Calculated properties

CrSbO2F6 in P-1 | r2SCAN+U+rVV10 shifted to the HSE06 gap | direct absorption onset at α = 1 μm⁻¹: 2.82 eV | calculated energy difference ΔE (absorption onset minus band gap): 0.01 eV | direct absorption onset at α = 10 μm⁻¹: 4.15 eV | direct contribution to the absorption coefficient at 589 nm: 0.00 per μm | ideal solar conversion efficiency of a 0.5 micron thick PV cell without phonon-assisted absorption: 2.9 %
AlBr$_3$NSe in P2$_1$/c | r2SCAN+rVV10 | hole effective mass at 13° from the c* axis: 3.3 m0 | hole effective mass along [010]: 6.9 m0 | effective hole mass along a direction 13° from the a axis: 11 m0